First-principles data

compound, space group, case, method, remark, result
silver–antimony neutral-atom pair in isolation, -, "lowest state found, impact parameter b = 0, vs. Ecm", scalar-relativistic Hartree-Fock, not checked against measurements, distance of closest approach at 1 eV 2.217 angstrom; distance of closest approach at 3 eV 2.038 angstrom; distance of closest approach at 10 eV 1.778 angstrom; distance of closest approach at 30 eV 1.519 angstrom; distance of closest approach at 100 eV 1.238 angstrom; distance of closest approach at 300 eV 0.983 angstrom
gaseous RhBr3, -, name: rhodium tribromide, B2GP-PLYP-D3(BJ)//ωB97X-D3(BJ), not checked against measurements; a ground state's spin is unsure; spin-contaminated; an electronic state is unsure, vertical IP 9.91 eV
InF3(01-12), -, "reaction In(C2H5)* + F* + Zn(C2H5)2(g) → In(C2H5)2* + ZnF(C2H5)(g) at a top In atom (originally bonded to 6 F), 1.17 nm² cell", ωB97M-V//r2SCAN+rVV10, not checked against measurements; a state may be metastable, reaction energy of the ligand's uptake 0.81 eV
the reaction WCl6* + Zn* → WCl5* + ZnCl* on W(110), -, -, optB88-vdW//rev-vdW-DF2, this method puts whole depositions too far uphill, reaction energy with each species adsorbed separately -3.27 eV
InP (indium phosphide), #216, "uniaxial tension along [111] superimposed on a constant hydrostatic pressure of 8 GPa, other stress components relaxed, stress and strain relative to the hydrostatic state", DFT (r2SCAN), -, enthalpy change ΔH at a tensile strain of 1% 0.9 meV atom⁻¹; enthalpy change ΔH at a tensile strain of 2.5% 5.6 meV atom⁻¹; enthalpy change ΔH at a tensile strain of 5% 22.3 meV atom⁻¹; enthalpy change ΔH at a tensile strain of 7.5% 50.2 meV atom⁻¹; enthalpy change ΔH at a tensile strain of 10% 89.0 meV atom⁻¹; enthalpy change ΔH at a tensile strain of 12.5% 137.8 meV atom⁻¹
Si-Si oxidation in the SiH2(OH)-Si(OH)3 silicon cluster model by H2O2(aq), -, multistep oxidation in 1 M etchant with 3 extra explicit solvent waters, ωB97M-V/SMD//B3LYP-D4, this method missed its lab check, "G(reactant complex) − G(separated reactants) at 25 °C 15.3 kJ mol⁻¹; Gibbs free energy of the intermediate (adduct) relative to the separated reactants at 25 °C 77.8 kJ mol⁻¹; second transition-state free energy at 25 °C for silicon–oxygen bond formation with hydrogen transfer and cleavage of the Si–Si and O–O bonds, referenced to infinitely separated reactants 86.3 kJ mol⁻¹; Gibbs free energy of the product complex relative to the separated reactants at 25 °C -575.9 kJ mol⁻¹"
gaseous Ni(CO)2, -, name: dicarbonylnickel, ωB97M-V//ωB97X-D3(BJ), not checked against measurements; the double hybrid and the other functionals disagree, electron affinity (vertical) 0.27 eV; adiabatic electron affinity (AEA) 0.46 eV; vertical photodetachment energy of the anion 0.64 eV
conversion of adsorbed cyclo[C(CH)CCHCHCH] into adsorbed CHCCHCHCHC on the Si-terminated (011) face of IrSi (axis order b < a < c), -, -, harmonic transition-state theory on r2SCAN+rVV10//rev-vdW-DF2, the same calculation in rev-vdW-DF2 missed its lab check on barriers; a much lower path may exist, "log10(kf/s⁻¹) at 200 °C -4.3; log10(kf/s⁻¹) at 300 °C -1.4; log10(kf/s⁻¹) at 400 °C 0.6; 300 °C reverse rate constant, log10(k/s⁻¹) 6.1"
a-SiO2 with a surface OH coverage of 4.1 per nm², -, "reaction O-H* + HfCp(NMe2)3 → O-Hf(C5H5)(NMe2)2* + HNMe2 (HfCp(NMe2)3 = (cyclopentadienyl)tris(dimethylamido)hafnium) at a full inhibitor layer of (dimethylamino)trimethylsilane (bound by SiMe3(NMe2) + H* → SiC3H9* + C2H7N; 2.8 per nm²), A = 1.45 nm², P = 10 Pa", transition-state theory on rev-vdW-DF2//r2SCAN+rVV10, "not checked against measurements; a spectator ligand has slipped on or left its metal; from a constrained structure, not a true saddle; one patch of a glass that a learned potential made; the slab has a lower form; with estimated vibrations", "log10 of the net rate per site in s⁻¹ at 150 °C, for this reaction in the absence of competing ones -29.9; log10 of the net rate per site in s⁻¹ at 250 °C, for this reaction in the absence of competing ones -25.1; log10 of the net rate per site in s⁻¹ at 350 °C, for this reaction in the absence of competing ones -21.9"
the gas-phase dissociation ZrF4(NCMe) → ZrF3(NCMe) + F, -, NCMe: acetonitrile, r2SCAN-D4//ωB97X-D3(BJ), not checked against measurements, D_0 6.67 eV
gas-phase reaction SiH2Me2 + H2O → SiH2Me(OH) + CH4, -, -, CCSD(T)//PBE0-D3(BJ), -, "molar enthalpy of reaction, Δ_rH_m, at 298 K -95.3 kJ mol⁻¹"
ruthenium–iodine neutral-atom pair in isolation, -, "lowest state found, impact parameter b = 0, vs. Ecm", scalar-relativistic Hartree-Fock, not checked against measurements, distance of closest approach at 1000 eV 0.717 angstrom; distance of closest approach at 3000 eV 0.516 angstrom
wurtzite GaN with Gd on 50% of the cation sites, -, "stress-free, one quasi-random Ga24Gd24N48 cell", DFT (PBEsol), not checked against measurements, unit-cell dimension a 3.575 angstrom; unit-cell parameter c 5.281 angstrom
Cu, Fm-3m, "Mo-S pair (Mo on Cu's site and S on Cu's site), 108-site supercell, 3.92 Å apart, on lattice sites 3.57 Å apart, sharing no host neighbours", DFT (r2SCAN), -, relaxation volume change ΔV_rel on pairing 1.0 Å3; maximum host-atom displacement 0.07 angstrom; q_Bader(Mo) 0.53 e; d_min(Mo-Cu) 2.55 angstrom; off-center displacement of Mo 0.06 angstrom; q_Bader(S) -0.72 e
non-crystalline InGaZnO4, -, "O atom (bonded to 3 In and 1 Ga; 3.69 Å from the defect) at interstitial H (charge +1; as a hydroxyl; nearest metals Ga at 2.5 Å, In at 2.6 Å, In at 2.7 Å, In at 2.9 Å and Ga at 2.9 Å)", LAK on r2SCAN geometries, such values missed their lab check; a learned potential made the glass; includes a lasting rearrangement of the glass, C_Q (e²qQ/h) of ¹⁷O 2.54 MHz
gaseous AlMe(OiPr)⁺, -, "singlet, cation of: isopropoxo(methyl)aluminium", ωB97X-D3(BJ), -, stockholder (Hirshfeld) charge on Al 0.98 e; q_Hirshfeld(CH₃) 0.05 e; Hirshfeld charge on the isopropoxide ligand -0.04 e